TlInP₂ (I4̄2d, tetragonal) by DFT-HSE06 → calculated least direct gap 0.41 eV, calculated band gap with spin-orbit coupling 0.37 eV
GeSi₂ (C222₁, orthorhombic) by r2SCAN+rVV10 → bulk modulus 81 GPa
MgGa₂Hf₂Se₈ (P3̄m1, trigonal) by r2SCAN+rVV10 → bulk modulus 35 GPa
Fe₂GaV₃O₁₂ (P1̄, triclinic) by r2SCAN+U → shear modulus 45 GPa, Young's modulus 117 GPa
HfTi₃C₄ (Pm3̄m, cubic) by DFT-r2SCAN → density 7.12 g/cm³, energy above competing phases 54 meV/atom, cohesive energy 7.31 eV/atom, states at Fermi level 0.11 per eV per atom
BePtBr6 (P-1) by DFT-r2SCAN → energy of formation -0.63 eV per atom
Cs₂GaTaSe₄S (C2, monoclinic) by r2SCANh → calculated band gap 1.15 eV
MnCo₅Pt₄ (P2₁/m, monoclinic) by DFT-r2SCAN → volume 13.1 Å³ per atom